First-principles data

Calculations on the reaction [C4H10O3P]* + Ru(PhEt)(Et-chd) → [C4H10O3P]Ru(PhEt)* + Et-chd (Ru(PhEt)(Et-chd) = (1-ethyl-1,4-cyclohexadiene)(ethylbenzene)ruthenium) at a full inhibitor layer of butylphosphonic acid (bound by BuPO3H2 → PC4H10O3* + ½ H2; 5.6 per nm²), less one molecule per cell, on clean (100)-oriented TiN surface (1.78 nm² cell) with rev-vdW-DF2//r2SCAN+rVV10 (remark: not checked against measurements; from a constrained structure, not a true saddle) yield a transition-state energy (relative to the separated reactants) of 5.56 eV. Calculations on the reaction Ru(tmm)(CO)3 → Ru(tmm)(CO)2* + CO (Ru(tmm)(CO)3 = tricarbonyl(trimethylenemethane)ruthenium) at a full inhibitor layer of butanoic acid (bound by nPrCOOH + OH* → C4H7O2* + H2O; 3.4 per nm²) on amorphous SiO2 with 4.1 OH per nm² (1.45 nm² cell) with HSE06-D3(BJ)//r2SCAN+rVV10 (remark: not checked against measurements; an unconfirmed saddle; one patch of a glass that a learned potential made; the slab has a lower form) yield a transition-state energy (relative to the separated reactants) of 1.42 eV, an activation barrier (from the adsorbed state) of 2.10 eV and a shift of the transition-state energy by the inhibitor (inhibited less uninhibited surface, each at its best site) of 0.47 eV. Calculations on the reaction Mo(CO)5* + H2 → Mo(CO)4(H2)* + CO on amorphous Ta2O5 with 4.7 OH per nm², carrying the product of Mo(CO)6 → Mo(CO)5* + CO (1.27 nm² cell) with rev-vdW-DF2//r2SCAN+rVV10 (remark: not checked against measurements; one patch of a glass that a learned potential made; the ligand could probably leave far faster unaided; the reference surface relaxed to a lower form; the saddle may be that of another motion; the slab has a lower form) yield a transition-state energy (relative to the separated reactants) of 0.98 eV. With rev-vdW-DF2//r2SCAN+rVV10, we obtain for the reaction O-H* + MoCl5 → O-MoCl4* + HCl at a full inhibitor layer of bis(dimethylamino)dimethylsilane (bound by SiMe2(NMe2)2 + H* → SiC4H12N* + C2H7N; 1.8 per nm²) on amorphous Al2O3 with 7.2×10¹⁴ OH/cm² (1.11 nm² cell) (remark: not checked against measurements; one patch of a glass that a learned potential made; the slab has a lower form; the top may be a constrained point on the way into the layer) a transition-state energy (relative to the separated reactants) of -0.27 eV and a shift of the transition-state energy by the inhibitor (inhibited less uninhibited surface, each at its best site) of 0.74 eV. Calculations on the reaction Hf(NMe2)4 → HfC8H24N4(H)* (in which the surface's O-H bond parts, with what it took from the surface in brackets; Hf(NMe2)4 = tetrakis(dimethylamido)hafnium) at a full inhibitor layer of pivalic acid (bound by tBuCOOH + OH* → C5H9O2* + H2O; 3.3 per nm²) on amorphous HfO2 with 6.7×10¹⁴ OH/cm² (1.19 nm² cell) with HSE06-D3(BJ)//r2SCAN+rVV10 (remark: not checked against measurements; an unconfirmed saddle; one patch of a glass that a learned potential made) yield a transition-state energy (relative to the separated reactants) of 1.24 eV, an activation barrier (from the adsorbed state) of 1.90 eV and a shift of the transition-state energy by the inhibitor (inhibited less uninhibited surface, each at its best site) of 3.72 eV. With optB88-vdW//r2SCAN+rVV10, we obtain for the reaction Hf(OtBu)4 → Hf(OtBu)3* + OtBu* (Hf(OtBu)4 = tetrakis(tert-butoxo)hafnium) at a full inhibitor layer of butanethiol (bound by BuSH → C4H9S* + ½ H2; 6.1 per nm²) on clean copper (111) surface (1.48 nm² cell) (remark: not checked against measurements; a higher saddle may lie on the way; a surface atom is drawn up, over an unknown barrier; an inhibitor lifts off the surface, over an unknown barrier; an unconfirmed saddle; includes a rearrangement of the surface; the inhibitors move aside, over an unknown barrier) a transition-state energy (relative to the separated reactants) of 1.25 eV, an activation barrier (from the adsorbed state) of 2.15 eV and a shift of the transition-state energy by the inhibitor (inhibited less uninhibited surface, each at its best site) of 2.00 eV. With PBE0-D3(BJ) on r2SCAN+rVV10 geometries, we obtain for the reaction Ge-O + HF → Ge-F + H-O of one molecule with one Ge-O bond in amorphous-phase GeO2 (at one 1.75 Å bond picked as typical, with the attacked Ge bonded to 4 O, and the leaving O to 2 Ge at an angle of 132° to the bond) (remark: barely checked against measurements; a learned potential made the glass; other bonds change too; probably about 0.2 eV too low, to judge by coupled cluster on molecules; the attacked bond doesn't fully break) a transition-state energy (relative to the free gas and the empty glass) of 0.68 eV and an activation barrier (from the molecule's lowest state beside the bond) of 1.01 eV. Calculations on the reaction [C11H19O2]* + Ru(tmm)(CO)3 → [C11H19O2]Ru(tmm)(CO)2* + CO (Ru(tmm)(CO)3 = tricarbonyl(trimethylenemethane)ruthenium) at a full inhibitor layer of 2,2,6,6-tetramethyl-3,5-heptanedione (enol) (bound by Hthd → C11H19O2* + ½ H2; 1.9 per nm²) on clean ruthenium (0001) surface (1.57 nm² cell) with r2SCAN+rVV10 (remark: not checked against measurements; an unconfirmed saddle) yield a transition-state energy (relative to the separated reactants) of 1.66 eV and an activation barrier (from the adsorbed state) of 2.26 eV. Calculations on the reaction N-H* + Ti(NMe2)4 → N-Ti(NMe2)3* + HNMe2 (Ti(NMe2)4 = tetrakis(dimethylamido)titanium) at a full inhibitor layer of acetylacetone (enol) (bound by Hacac + NH2* → C5H7O2* + NH3; 3.4 per nm²) on a-Si3N4 surface bearing 4.3 NH2 groups and 4.3 NH groups per nm² (1.16 nm² cell) with HSE06-D3(BJ)//r2SCAN+rVV10 (remark: not checked against measurements; from a constrained structure, not a true saddle; its edge-sharing tetrahedra may be unusually reactive; one patch of a glass that a learned potential made; the slab has a lower form) yield a transition-state energy (relative to the separated reactants) of 6.73 eV, an activation barrier (from the adsorbed state) of 7.48 eV and a shift of the transition-state energy by the inhibitor (inhibited less uninhibited surface, each at its best site) of 7.20 eV. With r2SCAN+rVV10, we obtain for the reaction [S]* + Mo(PhEt)2 → [S]Mo(PhEt)* + PhEt (Mo(PhEt)2 = bis(ethylbenzene)molybdenum) at a full inhibitor layer of butanethiol (bound by BuSH → C4H9* + S* + ½ H2; 2.7 per nm²) on bare W(110) (1.48 nm² cell) (remark: not checked against measurements; a structure isn't fully relaxed; from a constrained structure, not a true saddle) a transition-state energy (relative to the separated reactants) of 1.55 eV. Calculations on the ligand transfer F* + BCl3 → Cl* + BFCl2, which hands Cl to a top Hf atom (originally bonded to 6 F) on amorphous HfF4 model (1.39 nm² cell) with r2SCAN+rVV10 (remark: this method missed its lab check on barriers; a lower path may exist; much of the barrier may be the way back from a partly reacted state; one site of one small amorphous model) yield a transition-state energy (relative to the separated reactants) of -0.42 eV, a reverse barrier (from the adsorbed products) of 0.32 eV and an overall barrier (largest rise from any state to a later one, desorption included) of 0.32 eV. Calculations on the reaction O-H* + HfCl4 → O-HfCl3* + HCl at a full inhibitor layer of pyridine (bound by pyridine + H* → C5H6N*; 1.4 per nm²), less one molecule per cell, on amorphous TiO2 with 4.1×10¹⁴ OH/cm² (1.46 nm² cell) with ωB97M-V//r2SCAN+rVV10 (remark: not checked against measurements; one patch of a glass that a learned potential made) yield a transition-state energy (relative to the separated reactants) of -1.06 eV, an activation barrier (from the adsorbed state) of 1.48 eV, a shift of the transition-state energy by the inhibitor (inhibited less uninhibited surface, each at its best site) of 0.38 eV, a reaction energy (from the separated reactants to the adsorbed products) of -1.28 eV and a reaction energy (from the separated reactants to the separated products) of -0.92 eV. With r2SCAN+rVV10, we obtain for the reaction O-H* + MoO2Cl2 → O-MoO2Cl* + HCl at a full inhibitor layer of butylphosphonic acid (bound by BuPO3H2 + OH* → PC4H10O3* + H2O; 4.5 per nm²) on hydroxylated ZrO2(-111) in the monoclinic phase, with 4.5 bridging OH/nm² (1.33 nm² cell) (remark: not checked against measurements; from a constrained structure, not a true saddle; the reference layer relaxed to a lower form) a transition-state energy (relative to the separated reactants) of 2.86 eV, an activation barrier (from the adsorbed state) of 3.38 eV and a shift of the transition-state energy by the inhibitor (inhibited less uninhibited surface, each at its best site) of 5.03 eV. Calculations on the reaction Mo(NMe2)4 → Mo(NMe2)3* + NMe2* (Mo(NMe2)4 = tetrakis(dimethylamido)molybdenum) at a full inhibitor layer of bis(dimethylamino)dimethylsilane (bound by SiMe2(NMe2)2 → SiC6H17N2* + ½ H2; 2.0 per nm²) on bare Mo(110) (1.54 nm² cell) with r2SCAN+rVV10 (remark: not checked against measurements; an unconfirmed saddle; its electronic state is in doubt; the inhibitors move aside, over an unknown barrier) yield a transition-state energy (relative to the separated reactants) of 1.45 eV, an activation barrier (from the adsorbed state) of 2.00 eV and a shift of the transition-state energy by the inhibitor (inhibited less uninhibited surface, each at its best site) of 5.72 eV. With HSE06-D3(BJ)//r2SCAN+rVV10, we obtain for the reaction O-TaCl4* + H2O → O-TaCl3(OH)* + HCl (co-reactant's ligand exchange; following O-H* + TaCl5 → O-TaCl4* + HCl; the grafted Ta is bonded to one O and one OH of the surface) on a-InGaZnO4 surface, OH coverage 6.9 nm⁻² (1.16 nm² cell) (remark: r2SCAN+rVV10 missed its lab check on barriers; a higher saddle may lie on the way; one patch of a glass that a learned potential made) a transition-state energy (relative to the separated reactants) of 0.16 eV and a reverse barrier (from an intermediate) of 0.45 eV. Calculations on the reaction [C2H3O2]* + Hf(NMe2)4 → NMe2* + [C2H3O2]Hf(NMe2)3* (Hf(NMe2)4 = tetrakis(dimethylamido)hafnium) at a full inhibitor layer of acetic acid (bound by AcOH + OH* → C2H3O2* + H2O; 5.6 per nm²) on Cu2O(100) with 5.6 bridging OH per nm² (a model of copper's native oxide) (1.43 nm² cell) with optB88-vdW//r2SCAN+rVV10 (remark: not checked against measurements; an unconfirmed saddle) yield a transition-state energy (relative to the separated reactants) of 0.88 eV and an activation barrier (from the adsorbed state) of 1.50 eV. Calculations on the reaction Si-O + HF → Si-F + H-O of one molecule with one Si-O bond in amorphous Si2N2O (mean over 3 typical bonds) with r2SCAN on r2SCAN+rVV10 geometries (remark: barely checked against measurements; a learned potential made the glass; probably about 0.2 eV too low, to judge by coupled cluster on molecules; at some sites the attacked bond doesn't fully break; at some sites a higher saddle may lie on the way) yield a transition-state energy (relative to the free gas and the empty glass) of 1.73 eV and an activation barrier (from the molecule's lowest state beside the bond) of 1.72 eV. Calculations on the reaction Si-O + H2O → Si-OH + H-O of one molecule with one Si-O bond in amorphous Hf2Si2O5N2 (mean over 3 typical bonds) with rev-vdW-DF2 on r2SCAN+rVV10 geometries (remark: barely checked against measurements; a learned potential made the glass; probably about 0.2 eV too low, to judge by coupled cluster on molecules; the search is unsure in glasses with a metal; at some sites the attacked bond doesn't fully break; a higher saddle may lie on the way; at some sites a higher saddle may lie on the way) yield a transition-state energy (relative to the free gas and the empty glass) of 1.71 eV.